DFT results

We ran MACE-MPA-0 (machine-learned potential) on Y2Zr2S7 in C2/m and found that its volume per atom is 29 Å3/atom.